Computed values

[r²SCAN+U] iota-phase Ce7O12: log moment slope with log volume = 0.14, hydrostatic bulk modulus = 147 GPa